Task: estimate the r2SCAN result for cubic K2TaSbO6 (Fm-3m).
Answer: density ρ 6.31 g cm⁻³, decomposition energy (negative if stable) 13 meV per atom and atomization energy per atom 5.27 eV/atom

Task: estimate the r2SCAN+rVV10 result for rhombohedral KZn4As3 (R-3m).
Answer: ΔEf -0.37 eV/atom

Task: estimate the r2SCAN+rVV10 result for 12R-Cs2NaAlF6.
Answer: density ρ 4.48 g cm⁻³, decomposition energy (negative if stable) -32 meV per atom and atomization energy per atom 4.67 eV/atom

Task: estimate the HSE06 result for tetragonal HgF2 (P-42_1m).
Answer: calculated minimum direct band gap 2.88 eV

Task: estimate the r2SCAN result for hexagonal Li2BeGe (P6_3/mmc).
Answer: ΔEf -0.30 eV/atom

Q: What does r2SCAN+rVV10 give for perovskite BaZrS3?
A: The largest principal effective mass of holes is 1.82 m₀, the VB1–VB2 splitting at the VBM is 0.03 eV, the minimum interband spacing to the next-higher band over near-edge electron states is 0.02 eV, the minimum splitting between the top two valence bands near the VBM is 0.00 eV, the absolute CBM offset between spin channels is 0.00 eV and the depth of the highest opposite-spin valence state below the valence band maximum is 0.00 eV.

Task: estimate the r2SCAN result for monoclinic LiSbSi2O6 (C2/c).
Answer: calculated minimum direct band gap 4.32 eV

Task: estimate the PBEsol result for rhombohedral Li15Mg6Cu15Sb4 (R-3m).
Answer: calculated electronic band gap 0.00 eV

Task: estimate the r2SCAN+rVV10 result for orthorhombic ZrSnSe4 (Cmc2_1).
Answer: total magnetic moment per atom 0.00 Bohr magnetons per atom

Q: What does r2SCAN give for rhombohedral SrZnNF (R-3m)?
A: The atomic volume is 14.5 Å3/atom.

Task: estimate the PBEsol, for the best-conducting or the mean polarisation result for trigonal NiPdSb2 (P-3m1) (wavelength: 300, thickness: 10).
Answer: lowest plasmon energy (best-conducting or mean polarization) 16.60 eV

Task: estimate the r2SCAN+rVV10 result for chalcopyrite CuGaS2.
Answer: density ρ 4.46 g cm⁻³, decomposition energy (negative if stable) -82 meV per atom and atomization energy per atom 4.04 eV/atom
Experiment gives it a density of 4.35 g/cm³ (gallite, calculated from X-ray cell).

Task: estimate the r2SCAN+rVV10 result for triclinic Sr3Ru(CN)4 (P-1).
Answer: wavenumber of the softest optical phonon 43 cm-1, highest Γ-point phonon frequency including LO–TO splitting 1909 cm-1, total hyperbolic bandwidth 308 cm-1 and lowest polar phonon frequency 43 cm-1

Q: What does r2SCAN give for hexagonal Th2PdSi3 (P6/mmm)?
A: The electrical resistivity due to phonon scattering at 300 K in the direction of highest conductivity, calculated with r²SCAN is 36.06 micro-ohm cm, the maximum-to-minimum directional resistivity ratio from the r²SCAN functional is 2.07, the phonon-limited resistivity at 77 K from the Ziman formula (r2SCAN) is 7.41 micro-ohm cm, the relative temperature coefficient of the electron-phonon resistivity, d(ln ρ)/dT, at 300 K is 0.365 % per K, the electron transport lifetime τtr at 300 K (Drude model, r2SCAN) is 13.0 fs and the r2SCAN plasma frequency is 2.94 eV.

Q: What does r2SCAN+rVV10 give for ScPtP (P63mc)?
A: The calculated electronic band gap is 0.00 eV.

Q: What does r2SCAN give for rhombohedral LuAgZnS3 (R3m)?
A: The atomic volume is 22.3 Å3/atom.

Q: What does r2SCAN give for monoclinic Ba2BiSbO6 (C2/m)?
A: The density ρ is 7.41 g cm⁻³, the decomposition energy (negative if stable) is -42 meV per atom and the atomization energy per atom is 4.83 eV/atom.

Task: estimate the r2SCAN+rVV10 result for monoclinic In2TeSe2 (Cc).
Answer: atomic volume 31.4 Å3/atom

Task: estimate the r2SCAN result for hexagonal PbTaS2 (P6_3/mmc).
Answer: lowest intraband plasma frequency over all polarization directions 2.72 eV, ħω_p (largest principal component) 5.12 eV, Fermi velocity (RMS average) 7.50 10⁵ m/s, ρλ 22.3 10⁻¹⁶ Ω m², best-axis resistivity scaling figure of merit ρ0 × λ 17.6 10⁻¹⁶ Ω m² and ρλ figure of merit along the least favorable axis 48.3 10⁻¹⁶ Ω m²

Task: estimate the linear response in PBEsol result for hexagonal La2In2Te (P6_3/mmc).
Answer: electron-phonon interaction constant λ 0.10

Q: What does DD-RSH-CAM give for c-BP?
A: The calculated electronic band gap is 1.95 eV.
In experiments on BP (F-43m), the band gap is 2.1 eV.

Task: estimate the optB86b-vdW result for orthorhombic Li4ZnN2 (Immm).
Answer: total magnetic moment per atom 0.00 Bohr magnetons per atom

Task: estimate the r2SCAN+rVV10 result for SrCaTi2O6 (Ama2).
Answer: calculated electronic band gap 2.52 eV

Task: estimate the r2SCAN result for orthorhombic Rb3AuSn4 (Pmmn).
Answer: electron DOS mass 0.829 m₀, m*e along the lightest axis 0.34 m₀, heaviest principal electron mass 1.22 m₀, interband spacing to the next-higher band at the electron band edge 0.00 eV, m*_DOS,h 1.963 m₀ and smallest principal effective mass of holes 0.193 m₀